Simulation summary

1. EuTl3 (Pm-3m), (111) surface, 8.2 Å film: DFT (PBEsol) calculated energy band gap 0.0 eV